Simulation summary

Si (space group Fd-3m), γ-line for a rigid shift of 1/2[1-10] on the (111) plane, glide set; r2SCAN; Burgers vector magnitude of the slip: 3.850 angstrom
Al (space group Fm-3m), γ-line for a rigid shift of 1/6[11-2] on the (111) plane, εxx = εyy = −2%, with x and y in the plane; r2SCAN; Burgers vector magnitude of the slip: 1.598 angstrom
SiC (space group F-43m), γ-line for a rigid shift of 1/6[11-2] on the (111) plane, glide set, electron-doped to 2×10²⁰ e⁻/cm³; r2SCAN; Burgers vector magnitude of the slip: 1.778 angstrom
AlAs (space group F-43m), γ-line for a rigid shift of 1/2[1-10] on the (111) plane, shuffle set, normal strain of +3% (positive = tensile), energies as enthalpies at that constant normal stress; r2SCAN; Burgers vector magnitude of the slip: 4.016 angstrom